DFT results

Crystal  Symmetry  Functional  Remark  Result
Ti₄S₂Se₃Te₃  #156  PET-OMat-S (machine-learned potential)  doubtful: it includes the strain energy of another functional's geometry  ΔE_f -0.89 eV per atom
MnVSb2  P-3m1  DFT (PBE)  -  V/N 20.2 A^3/atom